Computed values

ScZrAg4 [P4/mmm] by r²SCAN -> magnitude of e²qQ/h at the Zr site 14.4 MHz, highest nuclear quadrupole resonance frequency of zirconium 4.31 MHz
Sr2La2MgRuO8 [P4/mmm] by r²SCAN -> magnitude of e²qQ/h at the La site 30.8 MHz, highest nuclear quadrupole resonance frequency of lanthanum 6.61 MHz, zz component of the Mg electric-field-gradient tensor in its principal axis system 2.96 ×10²¹ V/m², Mg quadrupolar asymmetry parameter ηQ 0.11, magnitude of e²qQ/h at the Mg site 14.2 MHz, highest nuclear quadrupole resonance frequency of magnesium 4.26 MHz
K3Sr2BiO6 [C2/m] by r²SCAN -> magnitude of e²qQ/h at the Bi site 41.1 MHz, highest nuclear quadrupole resonance frequency of bismuth 6.79 MHz
Sr3Al2MoO9 [P-3m1] by r²SCAN -> magnitude of e²qQ/h at the Mo site 0.203 MHz, highest nuclear quadrupole resonance frequency of molybdenum 0.061 MHz
sanguite (potassium trichlorocuprate(II)) [P21/c] by r2SCAN+U+rVV10 -> magnitude of e²qQ/h at the Cu site 61.9 MHz, highest nuclear quadrupole resonance frequency of copper 31.0 MHz
LaCoZn2 [R3m] by r²SCAN -> magnitude of e²qQ/h at the Co site 46.7 MHz, highest nuclear quadrupole resonance frequency of cobalt 9.93 MHz
C18H17BrOTi [P-1] by r2SCAN+rVV10 -> magnitude of e²qQ/h at the O site 4.28 MHz, highest nuclear quadrupole resonance frequency of oxygen 1.28 MHz, zz component of the Br electric-field-gradient tensor in its principal axis system 23.4 ×10²¹ V/m², Br quadrupolar asymmetry parameter ηQ 0.11, magnitude of e²qQ/h at the Br site 174 MHz, highest nuclear quadrupole resonance frequency of bromine 87.4 MHz
Ni2SbTe2 [P63/mmc] by r2SCAN+rVV10 -> magnitude of e²qQ/h at the Sb site 231 MHz, highest nuclear quadrupole resonance frequency of antimony 69.2 MHz
BaIrN [P42/mmc] by r²SCAN -> magnitude of e²qQ/h at the N site 2.27 MHz, highest nuclear quadrupole resonance frequency of nitrogen 1.73 MHz
magnesium thiogallate [P-42m] by r²SCAN -> magnitude of e²qQ/h at the Ga site 1.88 MHz, highest nuclear quadrupole resonance frequency of gallium 1.08 MHz, zz component of the S electric-field-gradient tensor in its principal axis system -11.6 ×10²¹ V/m², S quadrupolar asymmetry parameter ηQ 0.66, magnitude of e²qQ/h at the S site 19.4 MHz, highest nuclear quadrupole resonance frequency of sulfur 10.4 MHz
MgMnGa2O6 [R3] by r2SCAN+U -> magnitude of e²qQ/h at the Mn site 1.60 MHz, highest nuclear quadrupole resonance frequency of manganese 0.478 MHz
Rb4K2Be2O5 [C2/m] by r²SCAN -> magnitude of e²qQ/h at the Be site 1.54 MHz, highest nuclear quadrupole resonance frequency of beryllium 0.774 MHz